Computed values

Compound	Symmetry	Functional	Result
LaRhIrSi₂	I4̄m2	r2SCAN	imaginary part of the dielectric constant due to interband transitions at 0.5 eV 27; imaginary part of the dielectric constant due to interband transitions at 0.75 eV 32; imaginary part of the dielectric constant due to interband transitions at 1 eV 27; imaginary part of the dielectric constant due to interband transitions at 1.25 eV 19; imaginary part of the dielectric constant due to interband transitions at 1.5 eV 16; imaginary part of the dielectric constant due to interband transitions at 2 eV 15
AgGa₆Al	P1̄	r2SCAN	imaginary part of the dielectric constant due to interband transitions at 3 eV 11; imaginary part of the dielectric constant due to interband transitions at 5 eV 2.9
AgBi₂F₁₁	Ibam	r2SCAN	imaginary part of the dielectric constant due to interband transitions at 0.5 eV 4.1; imaginary part of the dielectric constant due to interband transitions at 0.75 eV 3.7; imaginary part of the dielectric constant due to interband transitions at 1 eV 4.3; imaginary part of the dielectric constant due to interband transitions at 1.25 eV 4.0; imaginary part of the dielectric constant due to interband transitions at 1.5 eV 3.1; imaginary part of the dielectric constant due to interband transitions at 2 eV 2.8
Ba₂ZnInN	P2₁/m	r²SCAN+rVV10	imaginary part of the dielectric constant due to interband transitions at 3 eV 6.2; imaginary part of the dielectric constant due to interband transitions at 5 eV 4.8
CaRhZnGa₂	I4̄m2	r2SCAN	imaginary part of the dielectric constant due to interband transitions at 0.5 eV 113; imaginary part of the dielectric constant due to interband transitions at 0.75 eV 49; imaginary part of the dielectric constant due to interband transitions at 1 eV 28; imaginary part of the dielectric constant due to interband transitions at 1.25 eV 16; imaginary part of the dielectric constant due to interband transitions at 1.5 eV 13; imaginary part of the dielectric constant due to interband transitions at 2 eV 9.9
Mg₅Pd₄Zn₄	I4/m	r2SCAN	imaginary part of the dielectric constant due to interband transitions at 0.5 eV 121; imaginary part of the dielectric constant due to interband transitions at 0.75 eV 61; imaginary part of the dielectric constant due to interband transitions at 1 eV 40; imaginary part of the dielectric constant due to interband transitions at 1.25 eV 24; imaginary part of the dielectric constant due to interband transitions at 1.5 eV 18; imaginary part of the dielectric constant due to interband transitions at 2 eV 9.8
YIrAl	Pnma	r2SCAN	imaginary part of the dielectric constant due to interband transitions at 0.5 eV 55; imaginary part of the dielectric constant due to interband transitions at 0.75 eV 39; imaginary part of the dielectric constant due to interband transitions at 1 eV 44; imaginary part of the dielectric constant due to interband transitions at 1.25 eV 34; imaginary part of the dielectric constant due to interband transitions at 1.5 eV 23; imaginary part of the dielectric constant due to interband transitions at 2 eV 15
Mg₅HfIn₆	Immm	r2SCAN	imaginary part of the dielectric constant due to interband transitions at 0.5 eV 95; imaginary part of the dielectric constant due to interband transitions at 0.75 eV 72; imaginary part of the dielectric constant due to interband transitions at 1 eV 59; imaginary part of the dielectric constant due to interband transitions at 1.25 eV 44; imaginary part of the dielectric constant due to interband transitions at 1.5 eV 37; imaginary part of the dielectric constant due to interband transitions at 2 eV 27
ordered Ba₀.₇₅Sr₀.₂₅Zn₂	P3m1	r2SCAN	imaginary part of the dielectric constant due to interband transitions at 3 eV 12; imaginary part of the dielectric constant due to interband transitions at 5 eV 4.0
LaYSe₂	R3m	r²SCAN+rVV10	imaginary part of the dielectric constant due to interband transitions at 3 eV 2.7; imaginary part of the dielectric constant due to interband transitions at 5 eV 7.2
ScMoB2	Pmc21	r2SCAN	imaginary part of the dielectric constant due to interband transitions at 0.5 eV 15; imaginary part of the dielectric constant due to interband transitions at 0.75 eV 11; imaginary part of the dielectric constant due to interband transitions at 1 eV 7.9; imaginary part of the dielectric constant due to interband transitions at 1.25 eV 11; imaginary part of the dielectric constant due to interband transitions at 1.5 eV 16; imaginary part of the dielectric constant due to interband transitions at 2 eV 17
FeAgZn2	P4/mmm	r2SCAN	imaginary part of the dielectric constant due to interband transitions at 3 eV 9.6; imaginary part of the dielectric constant due to interband transitions at 5 eV 6.3